diamond cubic Si (space group Fd-3m), Ge on Si's site next to interstitial C, charge +1, spin 1/2, about Cs symmetry, nucleus: Si with 1 C at 1.85 Å, 2 Si at 2.34 Å and 1 Ge at 2.50 Å, 1.85 Å from the atom with the most spin by HSE06 hybrid DFT (remark: sensitive to the k-mesh; rough, as it's sensitive to the k-mesh; the isotropic part lacks core polarization) => ²⁹Si Fermi contact term 33.3 MHz, anisotropic ²⁹Si hyperfine constant b (A∥ = a + 2b) -0.37 MHz
4H-silicon carbide (space group P6$_3$mc), Ti$_{\mathrm{Si}}$-V$_{\mathrm{C}}$, 4H polytype, charge +1, spin 1/2, on the hexagonal site of C and the quasi-cubic site of Si, about Cs symmetry, nucleus: Si with 4 C at 1.89 to 1.91 Å, 3.37 Å from the atom with the most spin by PBEsol on HSE06 geometries (remark: the isotropic part lacks core polarization) => ²⁹Si Fermi contact term -12.0 MHz, anisotropic ²⁹Si hyperfine constant b (A∥ = a + 2b) -0.75 MHz
alpha-quartz SiO2 (space group P3221), vacancy of Si next to interstitial H, charge -2, spin 1/2, about C1 symmetry, nucleus: Si with 5 O at 1.63 to 1.87 Å, 1.64 Å from the atom with the most spin by PBEsol on HSE06 geometries (remark: the isotropic part lacks core polarization) => ²⁹Si Fermi contact term 46.8 MHz, anisotropic ²⁹Si hyperfine constant b (A∥ = a + 2b) -1.14 MHz
beta-silicon nitride, Mg$_{\mathrm{Si}}$, charge 0, spin 1, about Cs symmetry, nucleus: Si with 4 N at 1.65 to 1.77 Å, 3.56 Å from the atom with the most spin, mean of 2 alike by r2SCAN on HSE06 geometries (remark: the isotropic part lacks core polarization) => ²⁹Si Fermi contact term 3.56 MHz, anisotropic ²⁹Si hyperfine constant b (A∥ = a + 2b) -0.17 MHz
sinoite (disilicon dinitride oxide), F$_{\mathrm{O}}$-V$_{\mathrm{N}}$, charge +1, spin 1/2, about C1 symmetry, nucleus: Si with 2 N at 1.72 to 1.73 Å, 2.65 Å from the atom with the most spin by HSE06 hybrid DFT (remark: this charge is never the stable one; the isotropic part lacks core polarization) => ²⁹Si Fermi contact term 107 MHz, anisotropic ²⁹Si hyperfine constant b (A∥ = a + 2b) -21.2 MHz
zinc-blende Si$_{0.5}$Ge$_{0.5}$, C$_{\mathrm{Si}}$-V$_{\mathrm{Si}}$, an ordered alloy, charge -1, spin 1/2, about Cs symmetry, nucleus: Si with 4 Ge at 2.40 to 2.45 Å, 4.33 Å from the atom with the most spin, mean of 2 alike by DD-PBE0 on HSE06 geometries (remark: the ground state is unsure; may be spin-contaminated; the isotropic part lacks core polarization) => ²⁹Si Fermi contact term -15.3 MHz, anisotropic ²⁹Si hyperfine constant b (A∥ = a + 2b) -2.90 MHz
HfSiO$_4$ (hafnium orthosilicate) (space group I4$_1$/amd), V$_{\mathrm{Hf}}$, charge +2, spin 1, about C2 symmetry, nucleus: Si with 4 O at 1.62 to 1.63 Å, 3.38 Å from the atom with the most spin by HSE06 hybrid DFT (remark: the state is in doubt; the isotropic part lacks core polarization) => ²⁹Si Fermi contact term 1.66 MHz, anisotropic ²⁹Si hyperfine constant b (A∥ = a + 2b) -0.29 MHz